We ran HSE06 on orthorhombic NbRbO2Br2 (Amm2, No. 38) and found that its calculated direct band gap is 4.05 eV.
When tetragonal SrSb2SeF (I4/mmm, No. 139) is calculated with r²SCAN, from the optical spectrum, the ħω_p (Drude) is 5.71 eV.
We ran r²SCAN+rVV10 on monoclinic YCCl (P21/c, No. 14) and found that its average volume per atom is 20.0 Å³/atom.
When tetragonal Ti3O4 (I4/mmm, No. 139) (compare: mixture) is calculated with PBE, the electronic band gap at the PBE level is 0.00 eV.
We ran G₀W₀@r²SCAN on monoclinic Li12P4O14S2 (Cm, No. 8) (gap: G0W0) (remark: may be a smaller cell's indirect gap) and found that its calculated smallest direct gap from G₀W₀, neglecting the electron–hole interaction is 7.87 eV.
We ran r2SCAN on Sc2C (P-3m1) and found that its width of the photon-energy interval showing hyperbolic behaviour is 0.00 eV, its chroma C* is 6, its L* is 64, its a* is -4, its yellowness (b*) is 3 and its lowest plasma energy ħω_p over all polarisations is 2.34 eV.
We ran PBEsol on tetragonal Cu2SrSi2 (I4/mmm, No. 139) and found that its resistivity of a square wire of width 8 nm at 300 K is 17.4 μΩ·cm.
When orthorhombic Zn2MgY2 (Cmmm, No. 65) is calculated with PBE, the ħω_p (minimum over directions) is 3.54 eV, the largest principal plasma frequency is 4.17 eV, the v_F (rms) is 3.49 10⁵ m/s, the ρ_0λ is 13.0 10⁻¹⁶ Ω m², the ρ_0λ along the optimal transport axis is 10.1 10⁻¹⁶ Ω m² and the (ρλ)_max (worst axis) is 16.1 10⁻¹⁶ Ω m².
When orthorhombic germanium monosulfide (Cmc21, No. 36) is calculated with r²SCAN+rVV10, the calculated Kane energy at the minimum direct band gap is 1.93 eV.
We ran r²SCAN+rVV10 on orthorhombic Re2O3NF2 (Pmmm, No. 47) and found that its transparency bandwidth above the lowest plasmon energy is 0.04 eV, its width of the photon-energy interval showing hyperbolic behaviour is 1.50 eV, its chroma C* is 20, its L* is 68, its a* is 10 and its yellowness (b*) is 17.
We ran r2SCAN on NaLi3Hg2 (P6/mmm) and found that its width of the photon-energy interval showing hyperbolic behaviour is 0.00 eV, its chroma C* is 15, its L* is 88, its a* is -1, its yellowness (b*) is 15 and its lowest plasma energy ħω_p over all polarisations is 5.38 eV.
When rhombohedral ZnV2C (R-3m, No. 166) is calculated with r2SCAN, the net magnetic moment μ is 0.00 μ_B/atom.
We ran r2SCAN on orthorhombic Ti3Cr2CN4 (Immm, No. 71) and found that its ρ_calc is 5.59 g cm⁻³, its E_hull (compound itself excluded from the hull) is 27 meV atom⁻¹, its E_coh per atom is 6.09 eV/atom and its DOS at E_F is 0.26 per eV per atom.
When monoclinic K3BAs2 (C2/c, No. 15) is calculated with r²SCAN, of the electrons alone, at long wavelengths, the birefringence magnitude is 0.537 and the index of refraction (n) is 2.084.
When monoclinic Rb6Te2O3F2 (Cm, No. 8) is calculated with r2SCAN, the E_form is -1.91 eV/atom.
When rhombohedral calcium titanate (R-3, No. 148) is calculated with PBEsol, the E_form is -3.20 eV/atom. When CaTiO3 (Pnma) is measured, the formation enthalpy is -1660.6 kJ/mol (298 K).